First-principles data

Calculations on tetragonal Cu5Ga4Zn in P4/mmm with r2SCAN yield a volume per atom of 13.2 A^3/atom.